At the r2SCAN level, BiPtScO6 (space group P4_2nm, no. 102) (300 K) shows a 100 × F_cubic/F_harmonic at classical thermal displacements of 14, a percent of heat-carrying phonon scattering due to four-phonon processes of 7 and a percent of lattice heat conduction due to interband phonon tunneling of 2.
At the r2SCAN+U level, CoF2 (space group Pa-3) (at 300 K) shows a median mean free path of heat-carrying phonons of 13 nm, a v_median of heat-carrying phonons of 2.9 km s⁻¹ and a thermal-conductivity-weighted median phonon lifetime of 4.0 ps.
According to r2SCAN+rVV10, 2H-tungsten disulfide (600 K) has a 100 × F_cubic/F_harmonic at classical thermal displacements of 16, a percent of heat-carrying phonon scattering due to four-phonon processes of 11 and a percent of lattice heat conduction due to interband phonon tunneling of 0.00.
According to r2SCAN, Sr2InGaO5 (space group Cmc2_1, no. 36) (600 K) has a phononic part of the thermal conductivity of 2.5 W/mK, an isotopically pure κ_ph of 2.5 W/mK, a κ_L at 100 nm grain size of 2.1 W/mK, a thermal diffusivity α (lattice only) of 0.86 mm²/s, an isochoric volumetric heat capacity of 2.88 MJ/(m³ K) and a heat-capacity-weighted anharmonic phonon linewidth as a percentage of frequency of 4.7.